{"formula": "orthorhombic Pt6Ni5Fe", "sg": "Cmmm", "xc": "r2SCAN meta-GGA", "nearest neighbours (Ni–Pt) [Å]": 2.61, "nearest neighbours (Fe–Pt) [Å]": 2.62}
{"formula": "C11H19Cl4N3O2Sn", "sg": "P-1", "xc": "r2SCAN+rVV10", "electrons per atom (filled shells, N 2p)": 3.5, "band centre from the valence band top (filled shells, N 2p) [eV]": -5.01, "electrons per atom (filled shells, H 1s)": 0.7, "band centre from the valence band top (filled shells, H 1s) [eV]": -4.37, "electrons per atom (filled shells, Sn 5s)": 1.0, "band centre from the valence band top (filled shells, Sn 5s) [eV]": -7.74}